First-principles data

Compound; Space group; Case; Theory; Remark; Result
hexagonal Pd₂Si; -; Al_Pd (11-fold site), 2.78% Al; HSE06; -; D(E) averaged from about 0.4 eV below to about 0.4 eV above EF 0.115 states/eV per atom
NbWSi₂C₄; P3m1; N_C (next to 1 Si and 3 W), 1 in 16; HSE06; -; D(E) averaged from about 0.4 eV below to about 0.4 eV above EF 0.188 states/eV per atom
BiSb₂GaTe₆; P1; As_Te (site 2 of 6), 1 in 18; HSE06; doubtful: the cells may differ in a second way, such as a distortion that only some of them made, so their differences needn't come from the stated change; D(E) averaged from about 0.4 eV below to about 0.4 eV above EF 0.251 states/eV per atom
Ti3SnC; Cmcm; neutral He interstitial, 30-atom cell; PBEsol; -; D(E) averaged from about 0.4 eV below to about 0.4 eV above EF 0.630 states/eV per atom
Zr₃FeSi₃; C2/m; Ge_Si (next to 3 Fe), 1 in 18; PBEsol; -; D(E) averaged from about 0.4 eV below to about 0.4 eV above EF 0.545 states/eV per atom
Sc₆NiGa₂; P-62m; -; r2SCAN; doubtful; "D(E) averaged from about 0.4 eV below to about 0.4 eV above EF 0.793 states/eV per atom; spin polarisation of the electronic states near the Fermi level 36.61 %"
Ba₅Sn₂Bi; I4/mcm; -; PBEsol; -; D(E) averaged from about 0.4 eV below to about 0.4 eV above EF 0.572 states/eV per atom
Cu3SbTe4; Pmn21; -; HSE06; -; D(E) averaged from about 0.4 eV below to about 0.4 eV above EF 0.218 states/eV per atom